Calculated properties

Calculations on a B–B defect pair (B_C–B_Si) in 4H-SiC (4H polytype, charge 0, on the C site with 4 Si at 1.89 Å and the Si site with 4 C at 1.89 to 1.90 Å, atom: B with 3 Si at 1.92 Å, part of the defect) with PBEsol ΔSCF on r2SCAN geometries (remark: such values missed their lab check, which had only other elements; less sure, as charge may have moved towards the hole) yield a B 1s XPS chemical shift vs. B on the Si site (q = -1) of -1.54 eV.
With CCSD(T)//ωB97X-D3(BJ), we obtain for the gas-phase dissociative electron attachment e⁻ + Sc(iPr)Cl2 → ScCl2⁻ + iPr (remark: not checked against measurements; spin-contaminated) a thermodynamic threshold (T = 0 K) of 1.33 eV.
With TASK on r2SCAN geometries, we obtain for CdTe (space group F-43m) doped with 2.3×10²⁰ cm⁻³ I occupying 1.56% of the Te sublattice (periodic doping, neutral charge state, lattice vectors held at pristine r2SCAN+rVV10 values, SOC off) (remark: the same calculation in HSE06 missed its lab check) a calculated Eg(charged) − Eg(neutral) for the undoped host with as many extra electrons in jellium of -0.016 eV, an increase in the absorption threshold energy on adding the same number of electrons to the undoped host in jellium of 0.718 eV, an optical mass m_opt with the donors replaced by host atoms and jellium at the same free-electron count of 0.296 mₑ and a bare plasma energy of the jellium-doped host at the same electron density of 1.02 eV.
Calculations on decomposition of C2H5* to CH3* + CH2* on D0₂₃-structured (I4/mmm) ZrAl3(110) with Al termination with r2SCAN+rVV10//rev-vdW-DF2 (remark: the same calculation in rev-vdW-DF2 missed its lab check) yield an activation energy (Ea) relative to the adsorbed reactant state of 1.83 eV.
Calculations on interstitially incorporated Ni in amorphous Ta3N5 (averaged over the lowest-energy site in each cell) with r2SCAN (remark: not checked against measurements; a learned potential made the glass; charge or spin leaves the guest in some cells; an electronic state is unsure) yield an ε(0/+) − Ev of 1.23 eV.
Calculations on the band of the antisymmetric Zr-O stretch of O bonded to Hf and two Zr (mixed with the skeletal bend at Hf bonded to three Cl and three O; one mode per cell) at the reacting site after the step O-H* + HfCl4 → O-HfCl3* + HCl on hydroxylated (001) surface of monoclinic ZrO2 with 7.5 bridging OH groups per nm² (cell covering 1.1 square nanometres) with rev-vdW-DF2 (remark: such values missed their lab check in r2SCAN+rVV10; the product may have lower forms; less sure, as it couples to atoms that were held) yield a harmonic frequency ω of 552 cm^-1.
Calculations on the Mg_Ru + C_i defect complex in hexagonal Ru in P6_3/mmc (supercell of 96 sites, pair distance 2.11 Å, 4 shared host neighbours, C with 5 neighbouring Ru) with RPBE on rescaled r2SCAN geometries (remark: not checked against measurements; the interaction reaches far, so further shells and periodic images may matter) yield a binding energy of the complex (positive if association is favoured) of 0.289 eV.
Calculations on the gas-phase ligand exchange MoHCp(CO)3 + Al(CH3)3 → Mo(CH3)Cp(CO)3 + AlH(CH3)2 with transition-state theory with Eckart tunneling on r2SCAN-D4//ωB97X-D3(BJ) (remark: not checked against measurements) yield a common logarithm of the high-pressure limiting rate coefficient in cm³ molecule⁻¹ s⁻¹ at 100 °C of -39.7, a common logarithm of the high-pressure limiting rate coefficient in cm³ molecule⁻¹ s⁻¹ at 200 °C of -34.6, a common logarithm of the high-pressure limiting rate coefficient in cm³ molecule⁻¹ s⁻¹ at 300 °C of -31.2 and a common logarithm of the high-pressure limiting rate coefficient in cm³ molecule⁻¹ s⁻¹ at 400 °C of -28.8.
With r2SCAN on r2SCAN+rVV10 geometries, we obtain for the reaction Zn-O + HF → Zn-F + H-O of one molecule with one Zn-O bond in amorphous ZnSnO3 (at one 2.09 Å bond picked as typical, with the attacked Zn bonded to 5 O, and the leaving O to 2 Sn and 1 Zn at angles of 97° and 122° to the bond) (remark: the same calculation in r2SCAN+rVV10 missed its lab check on reaction energies; a learned potential made the glass; other bonds change too; the search is unsure in glasses with a metal; the molecule falls apart with no barrier; the attacked bond doesn't fully break; includes a lasting rearrangement of the glass) an energy change on reaction, starting from the free gas and the gas-free glass (negative when favoured) of 0.47 eV.
With r2SCAN+rVV10//rev-vdW-DF2, we obtain for the reaction RhCl(CO)* → RhCl* + CO* on Rh(211) precovered with 5.6 CO per nm² (1.07 nm² cell) (remark: the same calculation in rev-vdW-DF2 missed its lab check on clean surfaces' barriers; the saddle has no imaginary mode on a rigid slab; the saddle is mainly another motion than the bond's breaking; the slab's lower magnetic state isn't used) a reverse activation energy relative to the separately adsorbed products of 0.11 eV and an ETS(covered) − ETS(clean), both relative to the gas phase of 0.40 eV.
Calculations on an O atom (bonded to 3 In and 1 Zn; 2.87 Å from the defect) at interstitial H (charge -1; as H on metal; nearest metals In at 1.9 Å, In at 2.0 Å, In at 2.8 Å, Zn at 3.0 Å and In at 3.2 Å) in amorphous In-Zn-O with In:Zn = 5:1 with r2SCAN (remark: such values missed their lab check; a learned potential made the glass; usually not the lowest form at this charge; includes a lasting rearrangement of the glass) yield a ¹⁷O quadrupole coupling constant (C_Q) of -1.36 MHz and a quadrupolar asymmetry parameter ηQ of 0.49.
With r2SCAN + Kubo-Greenwood on PBEsol geometries, we obtain for O atoms dispersed at random in the lattice interstices of orthorhombic RhSi in Pnma (defect-to-lattice-site ratio 12.0:100, frozen ions, orientationally averaged) (remark: not checked against measurements; the true value may be far higher, owing to localization; the host has few or slow carriers, so it may be off severalfold; a cell changed shape, which a film might not allow) a residual (zero-temperature) resistivity of 320 μΩ cm and a residual electrical resistivity normalized by defect concentration of 27 μΩ cm per % of sites.
Calculations on CoCp(CO)2 adsorbed on fluorinated bixbyite In2O3(111), with 3.4 bridging F per nm² (adsorbed without dissociation, 0.56/nm²) with r2SCAN+rVV10 yield a shortest O-In bond length between adsorbate and surface of 2.58 angstrom, a largest change in Co-C bond length on adsorption of 0.017 angstrom and a largest C-C bond length change upon adsorption of -0.013 angstrom.
With rev-vdW-DF2, we obtain for solid Os(C17H29)(CO)2H (C17H29 has SMILES CC(C)c1c[c-](C(C)C)c(C(C)C)c1C(C)C) (molecular crystal, C2/c, Z = 4 per primitive cell, hypothetical packing taken from the Ru analogue, ordered model of a disordered structure) (remark: this method missed its lab check on differences between like compounds; this functional's sublimation energies depend on the pseudopotentials) a static sublimation energy without vibrational contributions of 123.5 kJ/mol, a subl. enthalpy (298 K) of 118.8 kJ/mol, an energy cost of breaking up the lattice into free molecules without geometry relaxation of 132.2 kJ/mol and a ΔE_relax (isolated molecule, crystal geometry → optimized geometry) of -8.7 kJ/mol.
Calculations on the reaction Ca* + 2 F* + 2 HBr(g) → Ca vacancy + CaBr2(g) + 2 HF(g) at a top Ca atom (originally bonded to 7 F) on CaF2(111) (simulation cell with a 1.52 nm² cross-section parallel to the surface) with r2SCAN+rVV10 (remark: this method missed its lab check on which materials etch) yield an overall reaction energy per atom removed of 5.89 eV.
With r2SCAN on r2SCAN+rVV10 geometries, we obtain for one triplet O2 molecule in GeSe2 with an amorphous structure (remark: not checked against measurements; a learned potential made the glass; the search can miss sites where the gas takes an electron or reacts) a binding energy at the deepest site in the host (free gas as zero, negative if bound, median across 5 cells) of -0.05 eV.
With HSE06 on r2SCAN geometries, we obtain for a Zn atom (bonded to 5 O at 2.00 to 2.14 Å) in amorphous In-Ga-Zn-O (In:Ga:Zn = 1:2:1) (pristine, quenched model 6) (remark: such values missed their lab check; a learned potential made the glass) a C_Q(⁶⁷Zn) of 22.6 MHz.
Calculations on an Ir-on-Ga substitution (Ir_Ga) in zinc-blende GaAs (defect charge +1, spin magnetic moment 1 μB) with r2SCAN (remark: rough, as its electronic state depends on the k-points) yield an Ir–As interatomic distance (3 closest As neighbours) of 2.38 angstrom, a spring constant along the Ir–As axis for each of the 3 nearest As atoms of 9.5 eV/Å², a separation between iridium and its 4th closest neighboring arsenic atom of 2.40 angstrom and a k_stretch(Ir–As) for the 4th nearest As of 8.2 eV/Å².
Calculations on a Ca–Hf defect pair (Ca_Al–Hf_Al) in 2H-AlN (charge +1, spin 1/2, about C1 symmetry, nucleus: Al with 4 N at 1.85 to 1.90 Å, 1.9 Å from the atom with the most spin, the higher in isotropic coupling's size of 2 such) with HSE06 yield a ²⁷Al CQ of 6.57 MHz, an electric field gradient asymmetry parameter of 0.77, a Voronoi spin population of the atom of -0.005 electrons, a spin-up minus spin-down s occupation in the atom's PAW sphere of -0.003 electrons, an atomic p spin population ρp (PAW sphere) of -0.006 electrons and a d-orbital spin population in the atom's PAW sphere of 0.003 electrons.
With PBEsol, we obtain for molybdenum substituting for tungsten at the (211) twin boundary in C11b WSi2 (0.85 nm² per solute atom) (remark: not checked against measurements) a Rice-Wang ΔW_sep per solute, most favorable free-surface site on either side of the fracture (< 0 embrittling) of -0.12 eV.
With r2SCAN, we obtain for an O atom (bonded to 4 Zn at 1.90 to 1.98 Å) in amorphous Ga-Zn-O with Ga:Zn = 1:2 (pristine, quenched model 7) (remark: such values missed their lab check; a learned potential made the glass) a ¹⁷O quadrupole coupling constant (C_Q) of 1.87 MHz and a quadrupolar asymmetry parameter ηQ of 0.65.
Calculations on an H atom (neighbours Zn at 1.57 Å (which has 3 O), Zn at 1.67 Å (3 O); nearest O at 2.54 and 2.67 Å) at interstitial H (charge -1; as H on metal; nearest metals Zn at 1.6 Å, Zn at 1.7 Å, Zn at 2.8 Å, Zn at 3.1 Å and Zn at 3.2 Å) in amorphous Ga-Zn-O with Ga:Zn = 1:5 with LAK on r2SCAN geometries (remark: such values missed their lab check, which had only other elements; a learned potential made the glass; usually not the lowest form at this charge; includes a lasting rearrangement of the glass) yield a ²H quadrupole coupling C_Q (eQV_zz/h) of 0.089 MHz and a quadrupolar asymmetry parameter ηQ of 0.27.
With DD-r2SCAN + one-dimensional multiphonon theory with HSE06 coupling, we obtain for a Si-on-Sn substitution (Si_Sn) in rutile SnO2 (overall spin moment 1 μB when the defect charge is +1, 0 μB when it is 0) (remark: the carrier changes its orbital on the way; from an extrapolated curve; near or past the s-wave limit, so it only shows fast capture; such values missed their lab check badly, and real capture can be far faster) a hole capture cross section by direct multiphonon emission at 300 K for the defect in charge state 0 of 1.2e-13 cm².
Calculations on a bilayer of H-MoSeTe (Te-Mo-Se from the bottom) on H-MoSeTe (Se-Mo-Te from the bottom) in AbA BaB stacking (anion positions in capital letters, lowest atomic plane first) with LDA (remark: not checked against measurements) yield a vertical distance between the nearest atomic planes of adjacent layers of 3.339 angstrom, an interlayer shear mode frequency in the rigid-layer approximation of 22.5 cm^-1 and an interlayer breathing frequency ωLB in the rigid-layer model of 29.2 cm^-1.